Computed values

compound	space group	method	colour CIELAB (L*)	colour CIELAB (a*)	colour CIELAB (b*)	colour CIELAB (C*)
CaY₃Mg₈	P3m1, no. 156	r2SCAN	76	7	-5	9
LaPd₂Ge₂	I4/mmm, no. 139	r2SCAN	71	-3	7	8
Sr₂CaPt	Cmcm, no. 63	r2SCAN+rVV10	81	-5	19	19
ScNiRhIn	F4̄3m, no. 216	r2SCAN	73	3	2	3
Y₁₂Cu₆Al	Im3̄, no. 204	r2SCAN	78	0.00	2	2
SrPdCu	Imma, no. 74	r2SCAN	79	-1	4	4
ScSe5	Cmcm	r2SCAN+rVV10	76	-1	4	4
TaRhAl₂	P4/mmm, no. 123	r2SCAN	80	-1	4	4
Pt2Cu2Au3	P-1	r2SCAN	82	1	4	4
YIr₂Ga₂	I4/mmm, no. 139	r2SCAN	80	-2	4	4
MgZr2Au6	C2/m	r2SCAN	76	-2	2	3
Sr₂CuAl	Amm2, no. 38	r2SCAN	79	1	-1	2
HoFe₂B₂	I4/mmm, no. 139	r2SCAN	76	-3	2	4
Y₄RuPd₂	R3̄m, no. 166	r2SCAN	73	2	-1	2
YZr5Zn6	Immm	r2SCAN	79	1	2	2
Ba3Au2	P-3m1	r2SCAN	78	1	25	25
LaNi₂Cu₉	I4₁/amd, no. 141	r2SCAN	82	2	2	3
Tb₅Ge₃B	P6₃/mcm, no. 193	r2SCAN	73	-1	3	3
Y₂Au₃Si	Pmm2, no. 25	r2SCAN	77	0.00	12	12
MgHfZr2N	P4/mmm	r2SCAN	75	0.00	-2	2
Y₄ScIn₂	R3̄m, no. 166	r2SCAN	75	1	8	8
SrLaPd₄Si₄	P4/mmm, no. 123	r2SCAN	75	8	17	19
Ba₂SiN₂	Cmce, no. 64	r2SCAN	53	-5	3	6
Zr₂Pt₉In	P4/mmm, no. 123	r2SCAN	82	0.00	0.00	0.00
VCrCo₂	P4/mmm, no. 123	r2SCAN	81	-1	-1	1
Sc₂Ni₁₂Si₇	P3̄, no. 147	r2SCAN	76	0.00	6	6
CrCoNi2	I-4m2	r2SCAN	84	0.00	0.00	0.00
Ca₃Ag₂Si₄	C2/m, no. 12	r2SCAN	70	1	-2	2
CaAg3Ge2	Immm	r2SCAN	72	1	-4	4
SrRu₂B₂	I4/mmm, no. 139	r2SCAN	67	-3	2	3
Sr₂LaFe₂O₇	I4/mmm, no. 139	r2SCAN+U	42	2	-11	11
CrAl₄	I4/m, no. 87	r2SCAN	83	4	0.00	4